First-principles data

| Compound | Symmetry | Functional | Result |
|---|---|---|---|
| Ba2NiRhIn6 | R-3m | r2SCAN | Ba-5d N(EF) per eV per Ba atom 0.20; Ni-3d N(EF) per eV per Ni atom 0.23; Rh-4d N(EF) per eV per Rh atom 0.27; In-5s N(EF) per eV per In atom 0.039; In-5p N(EF) per eV per In atom 0.18 |
| NaLi2Ru6O12 | P-6 | r2SCAN | Ru-4d N(EF) per eV per Ru atom 0.78; O-2p N(EF) per eV per O atom 0.15 |
| Sc4Co | I41/amd | r2SCAN | Sc-3d N(EF) per eV per Sc atom 0.95; Co-3d N(EF) per eV per Co atom 0.28 |
| Ti2WGe2 | P4/mbm | r2SCAN | Ti-3d N(EF) per eV per Ti atom 0.45; W-5d N(EF) per eV per W atom 0.46; Ge-4s N(EF) per eV per Ge atom 0.004; Ge-4p N(EF) per eV per Ge atom 0.064 |
| CoRhGe | P4/nmm | r2SCAN | Co-3d N(EF) per eV per Co atom 0.47; Rh-4d N(EF) per eV per Rh atom 0.34; Ge-4s N(EF) per eV per Ge atom 0.035; Ge-4p N(EF) per eV per Ge atom 0.14 |
| VWPt14 | P4/mmm | r2SCAN | V-3d N(EF) per eV per V atom 1.42; W-5d N(EF) per eV per W atom 0.82; Pt-5d N(EF) per eV per Pt atom 0.86 |
| HfCr2Pt9 | P4/mmm | r2SCAN | Hf-5d N(EF) per eV per Hf atom 0.15; Cr-3d N(EF) per eV per Cr atom 1.39; Pt-5d N(EF) per eV per Pt atom 0.90 |
| LaPt2Ga2 | P4/nmm | r2SCAN | La-5d N(EF) per eV per La atom 0.88; La-4f N(EF) per eV per La atom 0.11; Pt-5d N(EF) per eV per Pt atom 0.39; Ga-4s N(EF) per eV per Ga atom 0.067; Ga-4p N(EF) per eV per Ga atom 0.58 |
| Ti3Ni2IrAl3 | P-62m | r2SCAN | Ti-3d N(EF) per eV per Ti atom 0.55; Ni-3d N(EF) per eV per Ni atom 0.46; Ir-5d N(EF) per eV per Ir atom 0.22; Al-3p N(EF) per eV per Al atom 0.16 |
| YRu2Zn20 | Fd-3m | r2SCAN | Y-4d N(EF) per eV per Y atom 0.69; Ru-4d N(EF) per eV per Ru atom 0.60; Zn-3d N(EF) per eV per Zn atom 0.008 |
| Sc8Ge3Te4S | R-3m | r2SCAN | Sc-3d N(EF) per eV per Sc atom 0.57; Ge-4s N(EF) per eV per Ge atom 0.002; Ge-4p N(EF) per eV per Ge atom 0.063; Te-5s N(EF) per eV per Te atom 0.001; Te-5p N(EF) per eV per Te atom 0.058; S-3p N(EF) per eV per S atom 0.028 |
| CaY2Sc | P4/mmm | r2SCAN | Ca-3d N(EF) per eV per Ca atom 0.35; Y-4d N(EF) per eV per Y atom 0.37; Sc-3d N(EF) per eV per Sc atom 0.34 |
| LiPdCd2 | Fm-3m | r2SCAN | Pd-4d N(EF) per eV per Pd atom 0.16; Cd-4d N(EF) per eV per Cd atom 0.006 |
| YZr5N4 | C2/m | r2SCAN | Y-4d N(EF) per eV per Y atom 0.19; Zr-4d N(EF) per eV per Zr atom 0.61; N-2p N(EF) per eV per N atom 0.077 |
| CuAuZn | I4mm | r2SCAN | Cu-3d N(EF) per eV per Cu atom 0.082; Au-5d N(EF) per eV per Au atom 0.063; Zn-3d N(EF) per eV per Zn atom 0.007 |
| GdCoOsSi2 | I-4m2 | r2SCAN | Gd-5d N(EF) per eV per Gd atom 0.47; Gd-4f N(EF) per eV per Gd atom 0.036; Co-3d N(EF) per eV per Co atom 0.47; Os-5d N(EF) per eV per Os atom 0.37; Si-3p N(EF) per eV per Si atom 0.13 |